Simulation summary

1. CuPtAl2 in Pmmm, on the lattice of IrPtAl2: HSE06 density of states N(E) averaged over approximately E_F ± 0.2 eV 0.265 states/eV per atom, average Fermi velocity 8.767 10⁵ m/s
2. Mg₆RuIn₂ in No. 189: PBEsol density of states N(E) averaged over approximately E_F ± 0.2 eV 0.538 states/eV per atom, G_H 22.92 GPa, E_VRH 59.44 GPa, stiffness matrix element C11 90.54 GPa, stiffness matrix element C12 32.07 GPa, stiffness matrix element C13 34.48 GPa